low-density a-InGaZnO4 (ρ = 5.53 g/cm³), O atom (bonded to 1 In, 1 Ga and 1 Zn; 2.74 Å from the defect) at an O vacancy (charge 0; the missing O was bonded to 1 In, 1 Ga and 2 Zn; nearest metals Ga at 1.6 Å, Zn at 1.8 Å, In at 2.2 Å, Zn at 2.6 Å and Ga at 3.5 Å)
functional: HSE06 on r²SCAN geometries
remark: such values missed their lab check; a learned potential made the glass; the sign means little, as η is near 1
quadrupole coupling C_Q of ¹⁷O: 4.54 MHz

α-quartz O2Si (#154), fluorine–fluorine defect pair (F_i–F_i), charge -1, spin 1/2, about C1 symmetry, nucleus: O with 2 Si at 1.61 to 1.62 Å, 2.61 Å from the atom with the most spin
functional: DD-PBE0 on HSE06 geometries
remark: this charge is never the stable one; HSE06, which gave the structure, may spread the hole too far
isotropic ¹⁷O hyperfine coupling a: -11.1 MHz
axial ¹⁷O hyperfine coupling b (A∥ = a + 2b): -3.99 MHz
quadrupole coupling eQVzz/h of ¹⁷O: -5.71 MHz
net spin on the atom (in its Voronoi cell): 0.020 electrons